First-principles data

With HISS, we obtain for delta-Lu6UO12 (remark: doubtful) an average electron effective mass of 8.94 mₑ.
With hybrid DFT (HSE06), we obtain for neptunium(III) iodide (P6_3/m, No. 176) an average electron effective mass of 0.79 mₑ.
With v2-sregTM, we obtain for Sr5CaO6 (C2/m, No. 12) (remark: doubtful) an average electron effective mass of 0.52 mₑ.
With vdW-DF-cx, we obtain for C5H4Br2OS2 (C2/c, No. 15) (at a pressure of 4 GPa) an average electron effective mass of 0.86 mₑ.
With MS1, we obtain for InScGe2O7 (C2, No. 5) an average electron effective mass of 0.37 mₑ.
Calculations on AlGaS2Te (Pmm2, No. 25) (shear strain of +4.5% between the [100] and [001] directions) with hybrid DFT (HSE06) (remark: doubtful) yield an average electron effective mass of 0.49 mₑ.
Calculations on ScAl3N4 (R3m) (-2.25% biaxial strain in the (11-20) plane) with DFT (PBEsol) yield an average electron effective mass of 0.86 mₑ.
With DFT (r2SCAN), we obtain for Sr2Ga2Se5 (Ima2, No. 46) an average electron effective mass of 0.32 mₑ.
With DFT (r2SCAN), we obtain for Y3NbO7 (Cmcm, No. 63) (+0.8% biaxial strain parallel to (001)) (remark: doubtful) an average electron effective mass of 1.64 mₑ.
Calculations on Cd3Be2STe4 (Cm, No. 8) (shear strain of +1.5% between the [010] and [100] directions) with HISS yield an average electron effective mass of 0.18 mₑ.
With M06-SX, we obtain for MgZn3SeTe3 (P3m1) (on the lattice of MgCd3SeTe3) an average electron effective mass of 0.12 mₑ.
Calculations on lithium niobite (LiNbO2) (+3% strain along [1-100], no Poisson relaxation) with DFT (PBEsol) yield an average electron effective mass of 1.18 mₑ.
Calculations on AgAlSnS4 (C2, No. 5) with DFT (r2SCAN) yield an average electron effective mass of 0.34 mₑ.
Calculations on C12H8N2O4 (P-1, No. 2) with r²SCAN+D4 yield an average electron effective mass of 0.99 mₑ.
With TM, we obtain for SnPt4S10 (C2/m, No. 12) an average electron effective mass of 0.46 mₑ.
Calculations on Ag3Cd2PO6 (C2/m, No. 12) with DFT (PBEsol) yield an average electron effective mass of 0.33 mₑ.